Calculated properties

r2SCAN+rVV10 predicts that triclinic C28H28N2NiO2S4 [No. 2] has a field gradient Vzz (N) of -6.79 ×10²¹ V/m², a field gradient's asymmetry (N) of 0.26, a quadrupole coupling size (N) of 3.35 MHz, a highest NQR line (N) of 2.74 MHz, a field gradient Vzz (Ni) of -2.63 ×10²¹ V/m² and a field gradient's asymmetry (Ni) of 0.47.

r2SCAN+rVV10 gives monoclinic Ge1 Hg1 Se1 [No. 11] an elastic constant (C44) of 5.2 GPa, an elastic constant (C55) of 5.7 GPa, an elastic constant (C66) of 35.6 GPa, an elastic constant (C15) of 2.5 GPa, an elastic constant (C25) of 1.8 GPa and an elastic constant (C35) of -1.3 GPa.

r2SCAN+rVV10 gives In2ThBr6 [C2/c] an electrons per atom (filled shells, In 5s) of 1.9, a band centre from the valence band top (filled shells, In 5s) of -2.05 eV, an electrons per atom (filled shells, In 5p) of 0.8, an electrons per atom (filled shells, Th 6d) of 2.1, an electrons per atom (filled shells, Th 5f) of 0.6 and a band centre from the valence band top (filled shells, Th 5f) of -1.80 eV.

DFT (r2SCAN) gives hexagonal B1 La1 Pt1 Rh3 [No. 191] a states at the Fermi level per eV per atom of its element (La 5d) of 0.35, a states at the Fermi level per eV per atom of its element (La 4f) of 0.064, a states at the Fermi level per eV per atom of its element (Rh 4d) of 0.91, a states at the Fermi level per eV per atom of its element (Pt 5d) of 0.84 and a states at the Fermi level per eV per atom of its element (B 2p) of 0.33.

r2SCAN+U gives monoclinic Cr2 O5 P1 [No. 15] a nearest neighbours (P–O) of 1.52 Å and a nearest neighbours (Cr–O) of 2.00 Å.

DFT (r2SCAN) gives monoclinic Na1 O5 Pb1 Ta1 [No. 15] a volume of 15 Å³/atom.

DFT (r2SCAN) gives tetragonal Cu1 Pd3 Zr8 [No. 123] a plasma frequency of 3.78 eV, a rms Fermi velocity of 4.25 ×10⁵ m/s, a resistivity times mean free path of 15.9 ×10⁻¹⁶ Ω m², a lowest plasma frequency of 2.87 eV, a highest plasma frequency of 4.16 eV and a resistivity times mean free path along best axis of 13.5 ×10⁻¹⁶ Ω m².

DFT (r2SCAN) predicts that tetragonal Al2 Ca2 Pd5 Sn1 [No. 127] has an interband ε2 (3 eV) of 7.4 and an interband ε2 (5 eV) of 6.2.

DFT (r2SCAN) gives tetragonal Al1 Ga1 Pt4 Sc2 [No. 123] a states at the Fermi level of 0.41 per eV per atom.

r2SCAN+U predicts that trigonal Am1 Np2 O6 [No. 164] has a mean interband ε2 from 800 to 2500 nm of 3.0.

GW (G₀W₀@r2SCAN) gives hexagonal Ba3 C3 N3 Rh1 [No. 176] a calculated least direct gap of 1.87 eV, a quasiparticle weight at valence top of 0.76, a quasiparticle weight at conduction bottom of 0.77, a calculated band gap with spin-orbit coupling of 1.29 eV and a calculated least direct gap with spin-orbit coupling of 1.87 eV.

DFT (r2SCAN) gives orthorhombic Hg1 In1 Sr3 [No. 63] a states at the Fermi level of 0.66 per eV per atom.

DFT (r2SCAN) predicts that V6NiIr [Pm-3] has a states at Fermi level with spin-orbit coupling of 0.94 per eV per atom and a cohesive energy with spin-orbit coupling of 5.20 eV/atom.

DFT (r2SCAN) gives CoIrAl2 [P4/mmm] a states at the Fermi level per eV per atom of its element (Co 3d) of 0.24, a states at the Fermi level per eV per atom of its element (Ir 5d) of 0.15 and a states at the Fermi level per eV per atom of its element (Al 3p) of 0.080.

DFT (r2SCAN) predicts that Ca2MgAl2Si3O12 [P1] has an elastic constant (C11) of 259 GPa, an elastic constant (C12) of 72.5 GPa, an elastic constant (C13) of 75.0 GPa, an elastic constant (C22) of 255 GPa, an elastic constant (C23) of 76.3 GPa and an elastic constant (C33) of 268 GPa.

DFT (r2SCAN) gives SrYCuSe2S [Cmcm] a gap slope with pressure of -28.2 meV/GPa, a calculated gap slope with log volume of 1.62 eV, a calculated least direct gap slope with log volume of 0.28 eV and a hydrostatic bulk modulus of 57.4 GPa.

hybrid DFT (HSE06) gives monoclinic As4 Ba2 Ce1 U1 [No. 10] a calculated band gap of 0.1 eV.

DFT (r2SCAN) gives monoclinic Al1 Cu1 [No. 8] a resistivity times mean free path along worst axis of 16.3 ×10⁻¹⁶ Ω m².

r2SCAN+U predicts that β-NaTiP2O7 has a volume of 12 Å³/atom.

DFT (r2SCAN) predicts that BaCaAu2In [I-4m2] has an elastic constant (C11) of 63.9 GPa, an elastic constant (C12) of 45.5 GPa, an elastic constant (C13) of 37.1 GPa, an elastic constant (C33) of 73.2 GPa, an elastic constant (C44) of 14.9 GPa and an elastic constant (C66) of 24.1 GPa.

DFT (r2SCAN) gives orthorhombic Ag1 Y2 [No. 62] an absorption of a small sphere in water (400 to 700 nm) of 22 μm²/μm³ and an absorption of a small sphere in water (700 to 1350 nm) of 5.9 μm²/μm³.

hybrid DFT (HSE06) predicts that orthorhombic Cu3 Fe1 O6 [No. 65] has a calculated band gap of 1.8 eV.

DFT (r2SCAN) predicts that tetragonal Ag2 F2 S1 Se1 Sr2 [No. 99] has a distance to the next valence band of 0.00 eV.

DFT (r2SCAN) gives hexagonal Sn3 Th5 [No. 193] an electrons per atom (filled shells, Th 6d) of 2.9, a band centre from the Fermi level (filled shells, Th 6d) of -1.56 eV, an electrons per atom (filled shells, Th 5f) of 0.4, a band centre from the Fermi level (filled shells, Th 5f) of -1.16 eV, an electrons per atom (filled shells, Sn 5s) of 1.3 and a band centre from the Fermi level (filled shells, Sn 5s) of -7.28 eV.